1. SiO2 on Si0.5Ge0.5(001) biaxially strained to the Si lattice constant, Si atom (bonded to 2 O at 1.65 Å, 1 B at 1.97 Å and 1 Ge at 2.44 Å; bonded to the added B; 0.5 Å into the amorphous SiO2 from the interface) at a Si dangling bond (backed by two Si and one Ge, a centre of the Pb family) with B in place of the Si (charge 0; 1.2 Å into the Si0.5Ge0.5 from the interface) in a stack: PBEsol ΔSCF on HSE06 geometries (remark: atoms' shifts narrowly missed their lab check; one small model of the interface; the alloy is an ordered stand-in; the frozen core made Si's shifts 12% too large in test molecules; includes this model's interface dipole) Si 2p BE shift (reference: mean line position inside defect-free Si0.5Ge0.5) 1.41 eV, initial-state part of ΔE_B(Si 2p) w.r.t. the mean E_B of interior sites in Si0.5Ge0.5 with the defect absent 0.73 eV, contribution of final-state effects to the silicon 2p XPS peak shift from the mean position inside the Si0.5Ge0.5 without the defect 0.68 eV
2. alpha-quartz SiO2 in P3221, F on O's site next to Mg on Si's site, charge -1: r²SCAN (remark: such values missed their lab check) initial-state Si 2p core-level binding energy shift relative to the pristine crystal for an atom 3.3 Å from the defect center -1.80 eV, initial-state O 1s core-level binding energy shift relative to the pristine crystal for an atom 3.4 Å from the defect center -0.64 eV, initial-state Si 2p core-level binding-energy shift relative to the perfect crystal, averaged over 2 atoms 3.5 Å from the defect center -1.77 eV, initial-state O 1s core-level binding energy shift relative to the pristine crystal for an atom 3.5 Å from the defect center -0.23 eV, initial-state O 1s BE shift vs. pristine bulk (one atom at 3.8 Å from the defect center, lower-valued of 2 distinct environments there) -1.12 eV, initial-state O 1s core-level binding energy shift relative to the pristine crystal for an atom 3.8 Å from the defect center (higher value of 2 inequivalent site types at that distance) -0.58 eV
3. H atom loss from gaseous MoHF4 to form MoF4: r2SCAN-D4//ωB97X-D3(BJ) (remark: not checked against measurements) D_0 1.93 eV
4. GaF3(01-12) at its fivefold site, reaction Ga* + 3 F* + 3 CH4(g) → Ga vacancy + Ga(CH3)3(g) + 3 HF(g) at a top Ga atom (originally bonded to 5 F), 2.01 nm² cell: rev-vdW-DF2//r2SCAN+rVV10 (remark: r2SCAN+rVV10 missed its lab check on which materials etch) overall reaction energy per removed atom 6.57 eV
5. reaction Mo((CH3)3CNH)((CH3)3CN)(NH3)* → Mo((CH3)3CN)2(NH3)* + H* on Mo/N-terminated β-Mo2N(001): rev-vdW-DF2 (remark: this method missed its lab check; the program warned about an electronic state; the barrier may be too low, as DFT didn't follow the whole path) intrinsic activation energy of the surface step, from the adsorbed reactant 0.97 eV
6. SiH3N(CH3)2(ads) → SiH2N(CH3)2(ads) + H(ads) on HfSi(210) (Si termination, b < c < a setting): rev-vdW-DF2 (remark: not checked against measurements) energy change of the surface reaction, each species adsorbed on its own -0.23 eV
7. gas-phase reaction HfCpCl3 + cyclo[NHSiH2NHSiH2] → Hf(NHSiH2NHSiH2(cyclo[CHCHCHCHCH]))Cl3, second reactant: a molecular model of a silazane ring of two Si; surface modeled: silicon nitride: transition-state theory with Eckart tunneling on PBE0-D3(BJ)//ωB97X-D3(BJ) (remark: not checked against measurements; another of the model's groups binds in the highest saddle, which may lie too low; a structure keeps a stray imaginary mode) decadic logarithm of the reaction rate constant in cm³ per molecule per second at 100 °C in the high-pressure limit -26.5, decadic logarithm of the reaction rate constant in cm³ per molecule per second at 200 °C in the high-pressure limit -24.4, decadic logarithm of the reaction rate constant in cm³ per molecule per second at 300 °C in the high-pressure limit -23.0, decadic logarithm of the reaction rate constant in cm³ per molecule per second at 400 °C in the high-pressure limit -22.0
8. hafnium oxide in P21/c, baddeleyite type, a < b < c, β = 100°, shear plane (011), shear direction [100], all other σ_ij = 0: RPBE true shear stress at a shear strain of 9.2% 6.33 GPa, true shear stress at a shear strain of 9.6% 6.16 GPa
9. unsaturated bond on a Si atom bonded to three C atoms, close to the interface of Al2O3 on 4H-SiC(0001), 0.8 Å into the 4H-SiC from interface 1, the Si face, (0001), of 4H-SiC against Al2O3, total charge +1, reaction: Si-H + H in a bond of the channel → bare Si + H2: HSE (remark: one path at one site in one model; an end point may not be fully relaxed; the path dips below its end; this method missed its lab check) reaction energy, ΔE -0.41 eV
10. Ru(0001) with a quarter monolayer of atomic oxygen adsorbed at hcp hollows in a (2×2) arrangement, Ru atom (bonded to 10 C) of intact adsorbed RuCp2, adsorption density 0.99 nm⁻²: r2SCAN ΔSCF on r2SCAN+rVV10 geometries (remark: its lab check passed, but had no case like this; less sure for a transition metal in a compound) binding energy of the Ru 3d5/2 photoemission line (zero at the Fermi level, calibrated using one measured line) 280.23 eV, Ru 3d5/2 CLS relative to the substrate component 0.24 eV, Ru 3d5/2 initial-state shift vs. the substrate line -1.26 eV, final-state term of ΔE_B(Ru 3d5/2) relative to the substrate peak 1.50 eV
11. SiO2 on 4H-SiC(0001) and (000-1) (model 2), Si atom (bonded to 4 O at 1.59 to 1.63 Å; 5.5 Å into the amorphous SiO2 from the interface at the C face (000-1) of 4H-SiC) in a stack: HSE (remark: one small model of the interface) ground-state intrinsic atomic orbital (IAO) charge on the silicon atom 1.84 e
12. one Pd atom on free-standing monolayer 1T-HfS2 with two S vacancies, one in each face and as close as they can be: RPBE on r2SCAN+rVV10 geometries (remark: the same calculation in r2SCAN+rVV10 missed its lab check) binding strength at the deepest site, measured from the isolated atom (positive if bound) 4.05 eV, energy at the penetration transition state, referenced to the free atom -2.50 eV, energy relative to an adatom on the pristine sheet at its deepest site -1.54 eV, energy relative to an adatom on the pristine sheet at the transition state for passing through 0.01 eV
13. aqueous reaction HF + Si(OH)3(OSi(OH)2(NHSiH3)) → SiH3(NH2) + Si(OH)3(OSiF(OH)2), undissociated solutes at 1 mol L⁻¹ in pure water, no explicit solvent molecules: DLPNO-CCSD(T)/CBS//B3LYP-D4 plus ωB97M-V/SMD solvation (remark: checked against only a few measurements; the continuum hydrates HF too weakly) Δ_rG(25 °C) -69.9 kJ/mol
14. gaseous Ti(vinyl)4, name: tetravinyltitanium: ωB97M-V//ωB97X-D3(BJ) C 2p component of the MO emptied upon vertical ionization 72 %, Ti 3d component of the MO emptied upon vertical ionization 14 %, H 1s component of the MO emptied upon vertical ionization 9 %, r.m.s. radius of the orbital that loses an electron on vertical ionisation 1.9 Å
15. InGaZnO4 in a low-density amorphous state at 5.53 g/cm³, Zn atom (bonded to 4 O; 3.09 Å from the defect) at interstitial H (charge +1; as a hydroxyl; nearest metals Zn at 2.5 Å, Ga at 2.7 Å, In at 2.8 Å, Zn at 2.9 Å and Zn at 3.0 Å): LAK on r2SCAN geometries (remark: such values missed their lab check; a learned potential made the glass; the sign means little, as η is near 1) ⁶⁷Zn quadrupole coupling C_Q (eQV_zz/h) 18.8 MHz
16. cubic tin monophosphide: r²SCAN (remark: not checked against measurements) fraction of the total Fermi surface area in closed electron pockets 100 %
17. H⁺ fragment ion production via e⁻ + OsH4 → OsH3 + H⁺ + 2e⁻ in the gas phase: B2GP-PLYP-D3(BJ)//ωB97X-D3(BJ) (remark: not checked against measurements) thermochemical onset at 0 K 16.49 eV
18. gaseous PtO(OH), name: hydroxooxoplatinum: ωB97X-D3(BJ) vibrational zero-point energy 0.420 eV
19. amorphous InGaZnO_x (In/Ga/Zn molar ratio 1/3/2), In atom (bonded to 5 O and 1 H; to 6 O without the defect; 1.95 Å from the defect) at interstitial H (charge -1; as H on metal; nearest metals Zn at 1.9 Å, In at 1.9 Å, Ga at 2.6 Å, In at 2.8 Å and Zn at 2.8 Å): r²SCAN (remark: such values missed their lab check, which had only other elements; a learned potential made the glass; usually not the lowest form at this charge; includes a lasting rearrangement of the glass) QCC C_Q for In-115 162 MHz, EFG asymmetry parameter η 0.17
20. gaseous ScI2, name: scandium diiodide: B2GP-PLYP-D3(BJ)//ωB97X-D3(BJ) (remark: not checked against measurements; not a one-electron transition, so may not be a spectrum's first strong band; probably a little low, as the bonds to iodine come out too short) EA_v 1.62 eV, anion vertical detachment energy 1.62 eV
21. CuAu-I GaAlAs2, Sb_Ga defect, alloy with an ordered atomic arrangement: HSE maximum stable charge state 2 e, lower limit of the stable charge states 0.00 e
22. ZrCl4 + Al(CH3)3 → Zr(CH3)Cl3 + Al(CH3)2Cl (gas-phase ligand exchange): collision-limit rate theory on ωB97M-V//ωB97X-D3(BJ) (remark: not checked against measurements; no saddle was found, and the real rate may be far lower; a second search found a slower path, over a saddle) common logarithm of an upper bound on the high-pressure-limit reaction probability per collision at 100 °C -0.5, common logarithm of an upper bound on the high-pressure-limit reaction probability per collision at 200 °C -0.3, common logarithm of an upper bound on the high-pressure-limit reaction probability per collision at 300 °C -0.2, common logarithm of an upper bound on the high-pressure-limit reaction probability per collision at 400 °C -0.1
23. Si2ON2 in Cmc21, interstitial As: DD-RSH-CAM (remark: a lower state may be missing; the host's gap may be too wide; this method missed its lab check) (+3/+2) defect level above the top of the valence band 1.10 eV, (+3/+2) defect level below the bottom of the conduction band 7.01 eV, (+2/+1) defect level above the top of the valence band 2.62 eV, (+2/+1) defect level below the bottom of the conduction band 5.49 eV, (+1/0) defect level above the top of the valence band 4.42 eV, (+1/0) defect level below the bottom of the conduction band 3.69 eV
24. hydroxylated α-Al2O3(0001), with 5.1 terminal OH and 5.1 bridging OH per nm², reaction O-H* + SiMe3(NMe2) → O-SiMe3* + HNMe2 (first ligand exchange), 1.37 nm² surface cell: HSE06-D3(BJ)//r2SCAN+rVV10 (remark: not checked against measurements) pre-reaction adsorption energy, negative when bound -0.75 eV, reaction energy after desorption of the gaseous product, relative to the separated reactants -1.06 eV, reaction energy ΔE, separated reactants → adsorbed products (before desorption) -1.42 eV, energy of desorption of the gaseous product 0.36 eV